Computed values

Crystal & System & Method & Remark & Result \\
\hline
β-Si3N4(0001) with 6.0 NH2 and 6.0 NH per nm² & reaction N-Ti(NH2)(NMe2)2* + NH3 → N-Ti(NH2)2(NMe2)* + HNMe2 (co-reactant's ligand exchange; following N-H* + Ti(NMe2)4 → N-Ti(NMe2)3* + HNMe2 and then N-Ti(NMe2)3* + NH3 → N-Ti(NH2)(NMe2)2* + HNMe2; the grafted Ti is bonded to one NH of the surface), 1.50 nm² cell & transition-state theory on RPBE//r2SCAN+rVV10 & r2SCAN+rVV10 missed its lab check on barriers & log_10 r for barrier crossing from the gas phase (r in s⁻¹ per unoccupied site, p = 1 Torr, T = 100 °C) -14.6; log_10 r for barrier crossing from the gas phase (r in s⁻¹ per unoccupied site, p = 1 Torr, T = 200 °C) -10.9; log_10 r for barrier crossing from the gas phase (r in s⁻¹ per unoccupied site, p = 1 Torr, T = 300 °C) -8.5; log_10 r for barrier crossing from the gas phase (r in s⁻¹ per unoccupied site, p = 1 Torr, T = 400 °C) -6.8 \\
bare α-quartz SiO₂(0001) closed by siloxane bridges & etch step (*O)2SiF2 + HCl(g) → (*O)SiClF2 + *OH (HCl breaking the Si-O back bond; once the site has reacted with 2 HF), computational cell spanning 1.44 nm² in the surface plane & transition-state theory on HSE06-D3(BJ)//r2SCAN+rVV10 with a ωB97M-V cluster correction & r2SCAN+rVV10 missed its lab check on barriers & common logarithm of the rate in s⁻¹ per empty site for crossing the barrier from the gas at 1 Torr and 25 °C -17.0; common logarithm of the rate in s⁻¹ per empty site for crossing the barrier from the gas at 1 Torr and 250 °C -8.8; common logarithm of the rate in s⁻¹ per empty site for crossing the barrier from the gas at 1 Torr and 600 °C -4.3; log10 of the rate constant in s⁻¹ for passage from the adsorbed state through the TS at 25 °C -11.4; log10 of the rate constant in s⁻¹ for passage from the adsorbed state through the TS at 250 °C -1.8 \\
2×1-reconstructed Ge(001), otherwise H-terminated & reaction SiHCl3(g) → SiCl3* + H* (dissociative adsorption; SiCl3 goes to the Sn atom and H to the Ge atom) at the two atoms of one dimer (bare Ge and bare Sn), cell cross-section 2.56 nm² parallel to the surface & transition-state theory on RPBE//r2SCAN+rVV10 & r2SCAN+rVV10 missed its lab check on barriers & lg(r/s⁻¹) per free surface site, gas → TS, 1 Torr, 300 °C -8.3; lg(r/s⁻¹) per free surface site, gas → TS, 1 Torr, 400 °C -6.9; lg(r/s⁻¹) per free surface site, gas → TS, 1 Torr, 500 °C -5.8 \\
otherwise Cl-covered Si(001)-2×1 & reaction Si3H8(g) → Si3H7* + H* (dissociative adsorption) at the two atoms of one dimer (bare Si and bare Si), 2.36 nm² cell & transition-state theory on rev-vdW-DF2//r2SCAN+rVV10 & r2SCAN+rVV10 missed its lab check on barriers & log_10 r for barrier crossing from the gas phase (r in s⁻¹ per unoccupied site, p = 1 Torr, T = 400 °C) 3.2; log_10 r for barrier crossing from the gas phase (r in s⁻¹ per unoccupied site, p = 1 Torr, T = 600 °C) 2.5; log_10 r for barrier crossing from the gas phase (r in s⁻¹ per unoccupied site, p = 1 Torr, T = 800 °C) 2.2; log_10 r for barrier crossing from the gas phase (r in s⁻¹ per unoccupied site, p = 1 Torr, T = 1000 °C) 2.0; lg(k/s⁻¹) for passage over the barrier from the adsorbed state at 400 °C 10.2; lg(k/s⁻¹) for passage over the barrier from the adsorbed state at 600 °C 10.6 \\
clean InAs(111)B-2×2 & reaction Ga(CH3)3(g) → Ga(CH3)2* + CH3* (dissociative adsorption) at two atoms of one trimer (bare As and bare As), 1.92 nm² cell & transition-state theory on rev-vdW-DF2//r2SCAN+rVV10 & r2SCAN+rVV10 missed its lab check on barriers & lg(r/s⁻¹) per free surface site, gas → TS, 1 Torr, 400 °C -7.3; lg(r/s⁻¹) per free surface site, gas → TS, 1 Torr, 550 °C -5.9; lg(r/s⁻¹) per free surface site, gas → TS, 1 Torr, 700 °C -4.8; common logarithm of the rate constant in s⁻¹ for the adsorbed reactant to cross the barrier at 400 °C 1.3; common logarithm of the rate constant in s⁻¹ for the adsorbed reactant to cross the barrier at 550 °C 3.3; common logarithm of the rate constant in s⁻¹ for the adsorbed reactant to cross the barrier at 700 °C 4.7 \\
MgF₂(110) & ligand transfer F* + SnCl4 → Cl* + SnFCl3, which hands Cl to a top Mg atom (originally bonded to 5 F), simulation cell with a 1.58 nm² cross-section parallel to the surface & transition-state theory on RPBE//r2SCAN+rVV10 & r2SCAN+rVV10 missed its lab check on barriers; a higher saddle may lie on the way; a lower path may exist; the products lie above the transition state; the saddle may be that of another motion & log10 of the pseudo-first-order rate constant in s⁻¹ per free site, from the gas at 1 Torr and 150 °C -12.7; log10 of the pseudo-first-order rate constant in s⁻¹ per free site, from the gas at 1 Torr and 250 °C -10.3; log10 of the pseudo-first-order rate constant in s⁻¹ per free site, from the gas at 1 Torr and 350 °C -8.6 \\
amorphous GaF3 & ligand transfer F* + SiCl4 → Cl* + SiFCl3, which hands Cl to a top Ga atom (originally bonded to 5 F), 1.39 nm² cell & transition-state theory on rev-vdW-DF2//r2SCAN+rVV10 & r2SCAN+rVV10 missed its lab check on barriers; one site of one small amorphous model & log10 of the pseudo-first-order rate constant in s⁻¹ per free site, from the gas at 1 Torr and 150 °C 0.0; log10 of the pseudo-first-order rate constant in s⁻¹ per free site, from the gas at 1 Torr and 250 °C 0.1; log10 of the pseudo-first-order rate constant in s⁻¹ per free site, from the gas at 1 Torr and 350 °C 0.2; lg(k/s⁻¹) at 150 °C, reactant already adsorbed 6.4; lg(k/s⁻¹) at 250 °C, reactant already adsorbed 7.4; lg(k/s⁻¹) at 350 °C, reactant already adsorbed 8.0 \\
hydroxylated α-Al₂O₃(0001) surface (15.3 bridging OH nm⁻²) & reaction (O)2Al(OiPr)* + H2O → (O)2Al(OH)* + iPrOH (co-reactant's ligand exchange; following O-H* + AlMe2(OiPr) → O-AlMe(OiPr)* + CH4 and then O-H* + O-AlMe(OiPr)* → (O)2Al(OiPr)* + CH4; the grafted Al is bonded to two O and one OH of the surface), cell cross-section 1.37 nm² parallel to the surface & transition-state theory on ωB97M-V//r2SCAN+rVV10 & r2SCAN+rVV10 missed its lab check on barriers; the products lie above the transition state & lg(r/s⁻¹) per free surface site, gas → TS, 1 Torr, 100 °C -0.1; lg(r/s⁻¹) per free surface site, gas → TS, 1 Torr, 200 °C 0.3; lg(r/s⁻¹) per free surface site, gas → TS, 1 Torr, 300 °C 0.5; lg(r/s⁻¹) per free surface site, gas → TS, 1 Torr, 400 °C 0.8; common logarithm of the rate constant in s⁻¹ for the adsorbed reactant to cross the barrier at 100 °C 1.8; common logarithm of the rate constant in s⁻¹ for the adsorbed reactant to cross the barrier at 200 °C 4.1 \\